First-principles data

With r2SCAN+rVV10, we obtain for amorphous Sn10Si5S85 (at.%) (remark: a learned potential made the glass; this method failed its lab check; its conductivities tend to be low) a 100 K thermal conductivity by the Allen-Feldman (AF) method of 0.148 W/(m·K), a 150 K thermal conductivity by the Allen-Feldman (AF) method of 0.159 W/(m·K), a 200 K thermal conductivity by the Allen-Feldman (AF) method of 0.164 W/(m·K), a 250 K thermal conductivity by the Allen-Feldman (AF) method of 0.167 W/(m·K), a 400 K thermal conductivity by the Allen-Feldman (AF) method of 0.170 W/(m·K) and a 500 K thermal conductivity by the Allen-Feldman (AF) method of 0.171 W/(m·K).

With r2SCAN+rVV10, we obtain for amorphous Ge19Si44Te37 (at.%) (remark: a learned potential made the glass; this method failed its lab check; its conductivities tend to be low) a 600 K thermal conductivity by the Allen-Feldman (AF) method of 0.172 W/(m·K).

Calculations on amorphous Hf75Nb25 oxide with r2SCAN+rVV10 (remark: a learned potential made the glass; this method failed its lab check; its conductivities tend to be low) yield a 100 K thermal conductivity by the Allen-Feldman (AF) method of 0.403 W/(m·K), a 150 K thermal conductivity by the Allen-Feldman (AF) method of 0.560 W/(m·K), a 200 K thermal conductivity by the Allen-Feldman (AF) method of 0.681 W/(m·K), a 250 K thermal conductivity by the Allen-Feldman (AF) method of 0.772 W/(m·K), a 400 K thermal conductivity by the Allen-Feldman (AF) method of 0.922 W/(m·K) and a 500 K thermal conductivity by the Allen-Feldman (AF) method of 0.970 W/(m·K).

Calculations on amorphous Si35C65 (at.%, ρ = 2.462 g/cm³) with r2SCAN+rVV10 (remark: a learned potential made the glass; this method failed its lab check; its conductivities tend to be low) yield a 100 K thermal conductivity by the Allen-Feldman (AF) method of 0.429 W/(m·K), a 150 K thermal conductivity by the Allen-Feldman (AF) method of 0.669 W/(m·K), a 200 K thermal conductivity by the Allen-Feldman (AF) method of 0.839 W/(m·K), a 250 K thermal conductivity by the Allen-Feldman (AF) method of 0.955 W/(m·K), a 400 K thermal conductivity by the Allen-Feldman (AF) method of 1.13 W/(m·K) and a 500 K thermal conductivity by the Allen-Feldman (AF) method of 1.19 W/(m·K).

Calculations on amorphous Ge23Te48Se29 (at.%) with r2SCAN+rVV10 (remark: a learned potential made the glass; this method failed its lab check; its conductivities tend to be low) yield a 100 K thermal conductivity by the Allen-Feldman (AF) method of 0.115 W/(m·K), a 150 K thermal conductivity by the Allen-Feldman (AF) method of 0.120 W/(m·K), a 200 K thermal conductivity by the Allen-Feldman (AF) method of 0.122 W/(m·K), a 250 K thermal conductivity by the Allen-Feldman (AF) method of 0.123 W/(m·K), a 400 K thermal conductivity by the Allen-Feldman (AF) method of 0.124 W/(m·K) and a 500 K thermal conductivity by the Allen-Feldman (AF) method of 0.124 W/(m·K).

Calculations on amorphous (GeO2)0.883(Bi2O3)0.117 with r2SCAN+rVV10 (remark: a learned potential made the glass; this method failed its lab check; its conductivities tend to be low) yield a 100 K thermal conductivity by the Allen-Feldman (AF) method of 0.309 W/(m·K), a 150 K thermal conductivity by the Allen-Feldman (AF) method of 0.386 W/(m·K), a 200 K thermal conductivity by the Allen-Feldman (AF) method of 0.434 W/(m·K), a 250 K thermal conductivity by the Allen-Feldman (AF) method of 0.468 W/(m·K), a 400 K thermal conductivity by the Allen-Feldman (AF) method of 0.526 W/(m·K) and a 500 K thermal conductivity by the Allen-Feldman (AF) method of 0.545 W/(m·K).

With r2SCAN+rVV10, we obtain for amorphous La0.47Al0.28Hf0.25O0.746N0.586 (remark: a learned potential made the glass; this method failed its lab check; its conductivities tend to be low) a 600 K thermal conductivity by the Allen-Feldman (AF) method of 0.819 W/(m·K).

Calculations on amorphous Si78Al22 oxynitride with 60% N with r2SCAN+rVV10 (remark: a learned potential made the glass; this method failed its lab check; its conductivities tend to be low) yield a 600 K thermal conductivity by the Allen-Feldman (AF) method of 1.59 W/(m·K).